Na2LaBiTe2S2 in P2/m was studied in PBEsol, where its V/N equals 29.1 A^3/atom.